Computed values

We ran one-shot HSE06 on r2SCAN+rVV10 orbitals and geometries on a t-Hf0.5Zr0.5O2 (100) slab in vacuum (P42/nmc, 16 cation layers) (Miller indices referred to a 3.6 × 3.6 × 5.2 Å cell, alternating Hf and Zr planes, clean surface) (remark: not checked against measurements; the k-mesh can miss a band edge) and found that its electron affinity (from the bulk band edge, mean of both faces) is 0.88 eV. When a polar o-phase (Pca21) HfO2 (101) film with 7 layers of metal ions and vacuum on both sides (uncapped clean surfaces, c-axis polar) is calculated with one-shot HSE06 on r2SCAN+rVV10 orbitals and geometries (remark: not checked against measurements; it may have no barrier to the lower form; only metastable; the k-mesh can miss a band edge), the electron affinity (from the bulk band edge, polarization's positive face) is 0.22 eV and the electron affinity (from the bulk band edge, polarization's negative face) is 2.52 eV.